| crystal | case | theory | remark | result |
|---|---|---|---|---|
| antipolar orthorhombic (Pbca) ZrO2 with uncompensated vacancies on 3.12% of the O sites | clamped to the polar phase's (001) plane at -2% biaxial strain, in its own lowest orientation, Zr32O62 cell | r²SCAN+rVV10 | - | effective coordination number of zirconium 6.6; average length of bonds to Zr 2.148 Å; effective coordination number of oxygen 3.4; average length of bonds to O 2.146 Å |
| perovskite BaZrO3 with 2 Sc substituting for Zr and 1 O vacancy per 8 formula units | lowest arrangement found, stress-free, space group P4/mmm | r²SCAN+rVV10 | not checked against measurements; its symmetry isn't settled | Zr effective coordination number 6; maximum atomic displacement of Zr relative to its ideal position 0.02 Å; mean Sc–X distance (X = bonded atom) 2.045 Å; smallest nearest-neighbor distance around Sc 1.940 Å; Sc effective coordination number 4.9; maximum atomic displacement of Sc relative to its ideal position 0.16 Å |